- GaN in P63mc, recoiling N atom, wurtzite structure, bonded to 4 Ga, 192-atom cell at 0 K, kicked along [-0.79 -0.21 1 -0.34], 40° from pointing at a bonded neighbour, on a line that passes 1.2 Å from the Ga atom 1.5 Å ahead: r2SCAN molecular dynamics peak displacement of the struck atom (35.7 eV recoil) 4.47 angstrom, peak displacement of the struck atom (39.1 eV recoil) 3.31 angstrom, peak displacement of the struck atom (42.8 eV recoil) 4.08 angstrom